Computed values

Calculations on water-induced Zr–N bond breaking at an oxidized zirconium nitride surface under aqueous conditions (cluster model: Zr(OH)₃-NHZr(OH)₃) (hydrolytic cleavage in neat water with 3 additional explicit waters) with ωB97M-V/SMD//B3LYP-D4 (remark: this method missed its lab check; no saddle was found, so a constrained structure stands in for it; includes the metal's uptake of water; the metal may hold too few waters; forms with a further bridge, which can be much lower, were left out) yield an electronic activation energy ΔE‡ for breaking the Zr–N bond, referenced to infinitely separated reactants of -148.8 kJ mol⁻¹.